CuAuSe3 (Pnma) by r2SCAN -> elastic tensor component C11 78.8 GPa, elastic tensor component C12 30.4 GPa, elastic tensor component C13 23.8 GPa, elastic tensor component C22 106 GPa, elastic tensor component C23 20.9 GPa, elastic tensor component C33 42.5 GPa
Mg3TiTa3N8 (R-3m) by r2SCAN -> elastic tensor component C11 507 GPa, elastic tensor component C12 115 GPa, elastic tensor component C13 75.4 GPa, elastic tensor component C33 336 GPa, elastic tensor component C44 102 GPa, elastic tensor component C14 11.1 GPa
KCuPO4·H2O (P21/c) by r2SCAN -> elastic tensor component C11 53.1 GPa, elastic tensor component C12 23.3 GPa, elastic tensor component C13 16.7 GPa, elastic tensor component C22 61.4 GPa, elastic tensor component C23 31.9 GPa, elastic tensor component C33 45.9 GPa
Fe3Ga4 (C2/m) by r2SCAN -> elastic tensor component C44 85.7 GPa, elastic tensor component C55 82.9 GPa, elastic tensor component C66 71.2 GPa, elastic tensor component C15 -9.4 GPa, elastic tensor component C25 1.5 GPa, elastic tensor component C35 11.2 GPa
K2Mn(SO4)F3 (P21/c) by r2SCAN+U -> elastic tensor component C11 62.0 GPa, elastic tensor component C12 16.7 GPa, elastic tensor component C13 19.7 GPa, elastic tensor component C22 54.9 GPa, elastic tensor component C23 26.9 GPa, elastic tensor component C33 54.0 GPa
Ca2Hf3S8 (C2/m) by r2SCAN -> elastic tensor component C44 33.0 GPa, elastic tensor component C55 26.6 GPa, elastic tensor component C66 12.0 GPa, elastic tensor component C15 3.3 GPa, elastic tensor component C25 2.5 GPa, elastic tensor component C35 -8.7 GPa
BaZr(BO3)2 (R-3) by r2SCAN -> elastic tensor component C11 242 GPa, elastic tensor component C12 74.6 GPa, elastic tensor component C13 68.4 GPa, elastic tensor component C33 87.7 GPa, elastic tensor component C44 24.3 GPa, elastic tensor component C14 11.3 GPa
Zr3AuCN (P-3m1) by r2SCAN -> elastic tensor component C11 304 GPa, elastic tensor component C12 122 GPa, elastic tensor component C13 120 GPa, elastic tensor component C33 306 GPa, elastic tensor component C44 54.7 GPa, elastic tensor component C14 -9.0 GPa